Calculated properties

With GGA-PBEsol, we obtain for MgZrN$_{2}$ (R$\bar{3}$m) (external pressure of 15 GPa) a static k value of 37.3. Calculations on TiGeSi$_{2}$O$_{8}$ (Immm) with GGA-PBEsol yield a static k value of 21.4. Calculations on ordered Cd$_{0.25}$Zn$_{0.75}$Se$_{0.25}$Te$_{0.75}$ (Pmm2) with GGA-PBEsol (remark: doubtful) yield a static k value of 11.6. With GGA-PBEsol, we obtain for ordered Rb$_{0.5}$K$_{0.5}$TlBr$_{0.5}$Cl$_{1.5}$ (Pm) a static k value of 11.7. Calculations on Mg$_{3}$BeN$_{2}$O (P4/mmm) with GGA-PBEsol yield a static k value of 12.1. With r2SCAN meta-GGA, we obtain for ordered Mg$_{0.5}$Hg$_{0.5}$S (R$\bar{3}$m) (under biaxial strain of -0.5% in the (0001) plane) a static k value of 8.1. Calculations on K$_{2}$CdSnS$_{4}$ (C2) (+1.6% axial strain in the [010] direction) with r2SCAN meta-GGA yield a static k value of 8.6. With GGA-PBEsol, we obtain for cubic perovskite strontium metasilicate (external pressure of 15 GPa) a static k value of 14.8. As measured, SrSiO3 (C2/c) at ambient pressure has a static permittivity of 7 (approximate value). With GGA-PBEsol, we obtain for BaAg$_{2}$HfSe$_{3}$S (P1) a static k value of 13.9. With GGA-PBEsol, we obtain for SrAgO$_{2}$ (C2/m) (-1.2% axial strain in the [001] direction) (remark: doubtful) a static k value of 19.3. With GGA-PBEsol, we obtain for RbCdAlBr$_{6}$ (P312) a static k value of 7.1. Calculations on Na$_{2}$PdH$_{6}$ (Fm$\bar{3}$m) (+1% axial strain in the [001] direction) with r2SCAN+D3(BJ) yield a static k value of 6.7. Calculations on potassium gallium disulfide (C2/c) with GGA-PBEsol yield a static k value of 7.9. Calculations on ZnIn$_{2}$GeO$_{6}$ (R$\bar{3}$) with GGA-PBEsol yield a static k value of 18.9. With r2SCAN meta-GGA, we obtain for AgAlTe2 (I-42d) a static k value of 9.5. With r2SCAN+D3(BJ)-ATM, we obtain for Sr2SnO4 (Pbam) a static k value of 11.5. With GGA-PBEsol, we obtain for Ca4AlGa3O10 (Fmm2) a static k value of 12.7. Calculations on ferroelectric lithium metaniobate with r2SCAN meta-GGA yield a static k value of 34.4. In experiments on it, the static permittivity is 28 (single crystal, 298 K, component along modulating field). With GGA-PBEsol, we obtain for Cs$_{2}$HgSiSe$_{4}$ (I$\bar{4}$2m) a static k value of 10.0. With r2SCAN+D3(BJ)-ATM, we obtain for YSeF (C2/m) a static k value of 14.5. With GGA-PBEsol, we obtain for KLiCdO$_{2}$ (P3m1) (remark: doubtful) a static k value of 10.2. With GGA-PBEsol, we obtain for ordered Zn$_{0.5}$Hg$_{0.5}$PbS$_{2}$ (P$\bar{4}$2m) (remark: doubtful) a static k value of 15.5. With GGA-PBEsol, we obtain for scandium orthoaluminate (P2$_{1}$/m) (under biaxial strain of +3% in the (100) plane) a static k value of 11.3. With r2SCAN meta-GGA, we obtain for SrMg$_{2}$H$_{6}$ (P4/mmm) (external pressure of 8 GPa) a static k value of 12.2. Calculations on silver aluminium oxide (P6$_{3}$/mmc) with r2SCAN+D3(BJ) yield a static k value of 10.0. Calculations on MgGa$_{2}$SiP$_{4}$ (I$\bar{4}$2m) with GGA-PBEsol yield a static k value of 12.3. With r2SCAN meta-GGA, we obtain for ordered ZnS$_{0.6}$Se$_{0.4}$ (I$\bar{4}$m2) a static k value of 8.9. Calculations on Mg2CdZnO4 (P-42m) with r2SCAN+D3(BJ)-ATM yield a static k value of 7.3. Calculations on Fr$_{2}$PdH$_{6}$ (Fm$\bar{3}$m) (external pressure of 4 GPa) with r2SCAN meta-GGA yield a static k value of 5.1. With r2SCAN+D3(BJ), we obtain for lithium hexafluorotitanate (P$\bar{3}$1m) a static k value of 9.6. Calculations on ordered LiNbSe$_{1.5}$Te$_{0.5}$ (P3m1) with GGA-PBEsol (remark: doubtful) yield a static k value of 17.3. Calculations on K2AgSb (Cmcm) (-1.5% uniaxial strain along [100]) with GGA-PBEsol (remark: doubtful) yield a static k value of 12.0.